DFT results

alpha-Sn (space group Fd-3m)
functional: PBEsol
remark: doubtful
average DOS within approximately ±0.2 eV of the Fermi level: 0.093 states/eV per atom

SnV3 (space group #194), at the lattice parameters of Ti3Sn
functional: r2SCAN
average DOS within approximately ±0.2 eV of the Fermi level: 1.234 states/eV per atom

GaIn3 (space group #65)
functional: LDA
average DOS within approximately ±0.2 eV of the Fermi level: 0.422 states/eV per atom

W3Ta2C2N3 (space group #6)
functional: optB86b-vdW
average DOS within approximately ±0.2 eV of the Fermi level: 0.192 states/eV per atom

NiAlCo2 (space group #47)
functional: PBEsol
average DOS within approximately ±0.2 eV of the Fermi level: 1.296 states/eV per atom
Fermi velocity averaged over the Fermi surface: 1.979 10⁵ m/s
degree of spin polarisation around E_F: -70.58 %
maximum spin magnetic moment on a single atom: 1.133 μB

W2ZrTa (space group #10)
functional: AM05
average DOS within approximately ±0.2 eV of the Fermi level: 1.077 states/eV per atom
Fermi velocity averaged over the Fermi surface: 4.444 10⁵ m/s

CuNiMo (space group #156), at the lattice parameters of CoNiCu
functional: r2SCAN
average DOS within approximately ±0.2 eV of the Fermi level: 0.897 states/eV per atom
Fermi velocity averaged over the Fermi surface: 4.667 10⁵ m/s

AlLa3C (space group #221)
functional: LAK
average DOS within approximately ±0.2 eV of the Fermi level: 0.527 states/eV per atom

Ti2CSn MAX phase (space group #194), [0001]–[1-100] shear strain: +2.25%
functional: r2SCAN
average DOS within approximately ±0.2 eV of the Fermi level: 0.439 states/eV per atom
strain energy: 2.311 meV/atom
shear stress component: 2.243 GPa

Al4CuIr (space group #97)
functional: PBE
average DOS within approximately ±0.2 eV of the Fermi level: 0.385 states/eV per atom
Drude ħω_p (rms average over x, y and z): 5.685 eV
ab-plane unscreened plasma frequency: 6.059 eV
Drude plasma frequency for light polarized along c: 4.851 eV
direction-averaged resistivity scaling figure of merit (ρ_0λ): 11.28 10⁻¹⁶ Ω m²
in-plane ρ_0 × λ (⊥ c): 9.900 10⁻¹⁶ Ω m²

ScAuSTe (space group #160)
functional: PBE+D3(BJ)
remark: doubtful
average DOS within approximately ±0.2 eV of the Fermi level: 0.048 states/eV per atom

LaCoO3 (space group Imma), -4.5% biaxial strain in the (010) plane
functional: WC
average DOS within approximately ±0.2 eV of the Fermi level: 0.486 states/eV per atom
degree of spin polarisation around E_F: -42.12 %
maximum spin magnetic moment on a single atom: 0.760 μB

NbPBr (space group #156)
functional: PBE+D3(BJ)
average DOS within approximately ±0.2 eV of the Fermi level: 0.879 states/eV per atom

Ge2SiC (space group #8)
functional: TPSS
average DOS within approximately ±0.2 eV of the Fermi level: 0.056 states/eV per atom

PdCoAl4 (space group R-3m), at 10 GPa
functional: rVV10
average DOS within approximately ±0.2 eV of the Fermi level: 0.469 states/eV per atom

Ag3Cu3Sn2 (space group Pmm2), +2.25% shear strain between [010] and [100]
functional: PBE
average DOS within approximately ±0.2 eV of the Fermi level: 0.282 states/eV per atom
strain energy: 1.103 meV/atom
shear stress component: 0.875 GPa

TiWIn6 (space group C2/m)
functional: r2SCAN
average DOS within approximately ±0.2 eV of the Fermi level: 0.480 states/eV per atom

SnTiTe4 (space group P-3m1), at 4.5 GPa
functional: r²SCAN+rVV10
average DOS within approximately ±0.2 eV of the Fermi level: 0.367 states/eV per atom

Ti2S3Te (space group #156), (0001)-plane biaxial strain: +2%, cell clamped out of plane
functional: LDA
average DOS within approximately ±0.2 eV of the Fermi level: 0.654 states/eV per atom

LuGa3 (space group Pm-3m)
functional: r2SCAN
average DOS within approximately ±0.2 eV of the Fermi level: 0.359 states/eV per atom
Fermi velocity averaged over the Fermi surface: 8.247 10⁵ m/s
modulus of rigidity (Hill average): 44.49 GPa
polycrystalline Young's modulus (Hill): 111.9 GPa
elastic constant C11: 138.9 GPa
elastic constant C12: 46.16 GPa

cupric oxide (CuO) (space group #136)
functional: PBEsol
average DOS within approximately ±0.2 eV of the Fermi level: 1.003 states/eV per atom

TaTi6Sc (space group #187)
functional: LDA
average DOS within approximately ±0.2 eV of the Fermi level: 1.097 states/eV per atom

Pd3Fe2Mn (space group #47), at the lattice parameters of MnFe2Ni3
functional: r2SCAN
average DOS within approximately ±0.2 eV of the Fermi level: 0.537 states/eV per atom
degree of spin polarisation around E_F: -28.93 %
maximum spin magnetic moment on a single atom: 3.311 μB

Ru2CaBaO6 (space group #121)
functional: PBEsol
average DOS within approximately ±0.2 eV of the Fermi level: 0.506 states/eV per atom
degree of spin polarisation around E_F: -30.01 %
maximum spin magnetic moment on a single atom: 1.231 μB

Zn3Mo (space group #221), at the lattice parameters of TiZn3
functional: r2SCAN
average DOS within approximately ±0.2 eV of the Fermi level: 0.222 states/eV per atom
modulus of rigidity (Hill average): 77.63 GPa
polycrystalline Young's modulus (Hill): 193.2 GPa
elastic constant C11: 209.7 GPa
elastic constant C12: 84.26 GPa
elastic constant C44: 89.55 GPa

WHfSi (space group #156)
functional: r2SCAN
average DOS within approximately ±0.2 eV of the Fermi level: 0.434 states/eV per atom
Fermi velocity averaged over the Fermi surface: 3.365 10⁵ m/s
modulus of rigidity (Hill average): 33.74 GPa
polycrystalline Young's modulus (Hill): 94.72 GPa
elastic constant C11: 207.3 GPa
elastic constant C12: 121.5 GPa

CrMoSi2 (space group #4), (100)-plane biaxial strain: +1.6%, cell clamped out of plane
functional: PBEsol
average DOS within approximately ±0.2 eV of the Fermi level: 0.936 states/eV per atom
strain energy: 10.71 meV/atom
average in-plane normal stress (+ tensile, − compressive): 7.858 GPa

SnSi3 (space group #156), at the lattice parameters of GeSi3
functional: PBEsol
average DOS within approximately ±0.2 eV of the Fermi level: 0.127 states/eV per atom

Co4Ir2MoW (space group #38)
functional: PBEsol
average DOS within approximately ±0.2 eV of the Fermi level: 0.793 states/eV per atom
degree of spin polarisation around E_F: 8.36 %
maximum spin magnetic moment on a single atom: 0.531 μB

Cd3PAs (space group #25)
functional: PBE
average DOS within approximately ±0.2 eV of the Fermi level: 0.105 states/eV per atom

CuCo5 (space group #187)
functional: LDA
average DOS within approximately ±0.2 eV of the Fermi level: 0.847 states/eV per atom
degree of spin polarisation around E_F: -58.42 %
maximum spin magnetic moment on a single atom: 1.579 μB

dinickel germanide (Ni2Ge) (space group #194), under 1.5 GPa
functional: TPSS
average DOS within approximately ±0.2 eV of the Fermi level: 0.601 states/eV per atom